DFT results

* a-SiO2 (1.4 free OH nm⁻²), etch step (*O)SiF3 + HCl(g) → *OH + SiClF3(g) (HCl breaking the last Si-O back bond; once the site has reacted with 2 HF), surface Si with pre-reaction bonds to F of 1.56, 1.57 and 1.58 Å and to O of 1.59 Å, of which the 1.59 Å one breaks, lateral cell area 1.45 nm²: HSE06-D3(BJ)//r2SCAN+rVV10 with a ωB97M-V cluster correction (remark: not checked against measurements; one patch of a glass that a learned potential made; one site of one small amorphous model; the surface is metastable, as it has a lower form) adsorption energy before reaction (negative if bound) -0.22 eV, reaction energy (from the separated reactants to the separated products) 0.62 eV, reaction energy (from the separated reactants to the adsorbed products, before desorption) 0.16 eV, desorption energy of the gaseous product 0.46 eV
* pentatitanium trisilicide (P6_3/mcm, hexagonal), Sb diffusing by the vacancy mechanism, from substitutional Sb on the Ti sublattice plus an Ti vacancy, the most stable pair having Sb on an Si site: r2SCAN magnetic moment of Sb (at the transition state) 0 μB, relaxation volume (at the transition state) 8.7 Å³, shortest Sb-Si distance (at the transition state) 2.64 Å, shortest Sb-Ti distance (at the transition state) 2.71 Å
* germanium, nearest-neighbor As_Ge–v_Ge pair, at the measured lattice, charge -1, atom: Ge with 3 Ge at 2.50 to 2.51 Å, 2.0 Å from the defect: r2SCAN ΔSCF (remark: such values missed their lab check; the ground state's spin is unsure; one k-point can split like atoms by about 0.3 eV) core-level Ge 2p binding-energy shift (relative to the perfect crystal) -0.94 eV, initial-state part of the Ge 2p shift (relative to the perfect crystal) -0.92 eV, final-state (screening) part of the Ge 2p shift (relative to the perfect crystal) -0.02 eV
* reaction Co(tmeda)* → Co(CH3N(CH2)CH2CH2N(CH3)CH3)* + H* on Al/Co-terminated CoAl(110) precovered with 5.5 AlCl per nm², 0.91 nm² cell, tmeda: tetramethylethylenediamine: optB88-vdW//rev-vdW-DF2 (remark: the same calculation in rev-vdW-DF2 missed its lab check on clean surfaces' barriers; it binds differently on the clean surface) energy of the transition state less that on the clean surface, both relative to the gas 0.58 eV
* O2 interstitial in amorphous Ga-Zn oxide with a cation ratio of Ga:Zn = 1:1, located by a void, where at net charge 0 it sits as triplet molecular O2, one end forming a 2.33 Å Zn–O bond and the other O free of metal bonds, electron chemical potential at the CBM, referred to gaseous O2: HISS (remark: a learned potential made the glass; not checked against measurements, and a related check on crystals missed; without dispersion; one site in one model; includes a lasting rearrangement of the glass) formation energy (charge -2) -2.51 eV
* free-standing fluorite-type CeO2 (Fm-3m) nanosheet with (111) faces and 6 cation layers, p(1×2), clean surfaces, 1 Hf on Ce sites per 102 Å², dopants in the central layers: r2SCAN+rVV10 (remark: not checked against measurements; the k-mesh can miss a band edge) ionisation energy (mean of both faces) 6.59 eV, electron affinity (mean of both faces) 4.47 eV, calculated band gap (counting any surface states) 2.12 eV
* gallium(III) arsenide, nearest-neighbor C_As–Ga_As pair, charge 0, spin 1/2, about Cs symmetry, nucleus: Ga with 4 As at 2.45 to 2.48 Å, 6.04 Å from the atom with the most spin, mean of 2 alike: HSE06 (remark: probably depends on the cell's size) net spin on the atom (in its Voronoi cell) 0.013 electrons, net s spin on the atom (in its PAW sphere) 0.001 electrons, net p spin on the atom (in its PAW sphere) 0.010 electrons, net d spin on the atom (in its PAW sphere) 0.002 electrons
* amorphous Ga-Zn oxide (Ga:Zn = 5:1), Ga atom (bonded to 4 O and 1 H; to 5 O without the defect; 1.78 Å from the defect) at an O vacancy holding one H (charge +1; as H on metal; the missing O was bonded to 3 Ga; nearest metals Ga at 1.8 Å, Ga at 1.8 Å, Ga at 2.0 Å, Zn at 2.9 Å and Ga at 3.0 Å): r2SCAN (remark: such values missed their lab check; a learned potential made the glass) quadrupole coupling C_Q of ⁷¹Ga 24.3 MHz, field-gradient asymmetry η 0.73
* bare W(110), C atom (bonded to H and 2 C, and to W of the surface; C-C 1.44 to 1.45 Å, C-surface W 2.52 Å; one of 2 alike) of intact adsorbed benzaldehyde, coverage 0.88 per nm²: r2SCAN+rVV10 bond length C-H 1.09 Å, height above the adsorbate-free surface's top heavy atom 2.2 Å
* unpassivated tetragonal W2N(001) slab with the β-Mo2N structure, ordered monolayer of the amine C8H19N (R-NH2 → RNH2*, R = octyl): optB88-vdW on rev-vdW-DF2 geometries (remark: not checked against measurements; the uncoated surface has a lower, rebuilt form; a small difference, which magnifies errors) reaction energy per added molecule (on going from 3.64 to 5.46 per nm², negative if favourable) -2.0 eV
* a-HfO2 between two Ti3AlC(001) contacts, F on O's site (1.8 Å into the amorphous HfO2 from the electrode's outer plane; nearest its centre are F at 0.0 Å, Al at 1.9 Å and Hf at 2.3 Å) in a stack: PBEsol on r2SCAN geometries (remark: atoms' shifts narrowly missed their lab check; one small model of the interface; the stack's own moments are left out) initial-state O 1s binding-energy shift caused by the defect (one atom 3.2 Å from the defect's centre, the lower in value of 2 sorts there) 0.06 eV, initial-state O 1s binding-energy shift caused by the defect (one atom 3.2 Å from the defect's centre, the higher in value of 2 sorts there) 0.21 eV, initial-state Ti 2p binding-energy shift caused by the defect (one atom 3.2 Å from the defect's centre) -0.15 eV, initial-state O 1s binding-energy shift caused by the defect (one atom 3.3 Å from the defect's centre) 0.01 eV, initial-state O 1s binding-energy shift caused by the defect (one atom 3.4 Å from the defect's centre) 0.03 eV, initial-state Ti 2p binding-energy shift caused by the defect (one atom 3.5 Å from the defect's centre) 0.03 eV
* C diffusion into the Ti(0001) surface, 1.9 C/nm², most stable site at depth ≤ 2.15 Å → most stable site at 2.15–4.3 Å depth: rev-vdW-DF2 + harmonic transition-state theory (remark: this method missed its lab check; magnetic, but relaxed without spin; a whole plane shifted sideways, so it may depend on the slab's size) log10 of the rate constant in s⁻¹ (200 °C) 0.6, log10 of the rate constant in s⁻¹ (300 °C) 2.8, log10 of the rate constant in s⁻¹ (400 °C) 4.3
* gas-phase TS for protolytic formation of Ru(CH3O)F4 from RuF5 and CH3OH with release of HF, quartet PES: ωB97X-D3(BJ) Ru-F distance (breaking bond) 2.10 Å, Ru-F Mayer bond order (breaking bond) 0.44, H-O distance (breaking bond) 1.37 Å, H-O Mayer bond order (breaking bond) 0.28, Ru-O distance (forming bond) 1.94 Å, Ru-O Mayer bond order (forming bond) 0.77
* the reaction AlH(CH3)2* → AlH(CH3)* + CH3* on Al-terminated γ-TiAl(110) precovered with 10.2 CH3 per nm², 1.37 nm² cell: harmonic transition-state theory on rev-vdW-DF2 (remark: this method missed its lab check on clean surfaces' barriers; the surface itself rearranges; an adsorbed state may be short-lived; it may split as it lands; the layer has a lower arrangement that the search missed; the layer rearranges into a higher form than its reference, and a lower one may exist; may include a further rebuilding of the surface; may be too fast, as any rise to the separated fragments isn't counted) log10 of the forward rate constant in s⁻¹ (200 °C) -20.4, log10 of the forward rate constant in s⁻¹ (300 °C) -14.9, log10 of the forward rate constant in s⁻¹ (400 °C) -11.1
* initially bare Al(110), then modified (added Br: 4.4 per nm²), recoil ejection of AlBr from the surface, kick along the outward normal to the group AlBr as a whole, which has 7 Al-Al bonds to the surface and whose Al lies 2.31 Å below the highest atom, 0.90 nm² cell at 0 K, one trajectory after a recoil of 3.15 eV: r2SCAN molecular dynamics magnetic moment within the AlBr's atomic spheres (at 23.21 fs) 0.00 μB, magnetic moment within the AlBr's atomic spheres (at 46.58 fs) 0.00 μB, magnetic moment within the AlBr's atomic spheres (at 73.85 fs) 0.00 μB, magnetic moment within the AlBr's atomic spheres (at 105.02 fs) 0.00 μB, magnetic moment within the AlBr's atomic spheres (at 147.87 fs) 0.00 μB, magnetic moment within the AlBr's atomic spheres (at 202.41 fs) 0.00 μB
* amorphous Ga-Zn-O with Ga:Zn = 1:5, O atom (bonded to 1 Ga and 3 Zn; 2.86 Å from the defect) at interstitial H (charge -1; as H on metal; nearest metals Zn at 1.8 Å, Zn at 1.8 Å, Zn at 2.6 Å, Zn at 2.8 Å and Zn at 2.8 Å): HSE06 on r2SCAN geometries (remark: such values missed their lab check; a learned potential made the glass; usually not the lowest form at this charge) quadrupole coupling C_Q of ¹⁷O -2.50 MHz